With HISS, we obtain for monoclinic In₃Ga₂P₄Sb (010) (Cm) (8.2 Å thin film) a calculated smallest direct gap of 2.058 eV. With mTASK, we obtain for orthorhombic WPt₂ (010) (Immm) (3.9 Å thin film) a work function Φ of 5.0 eV.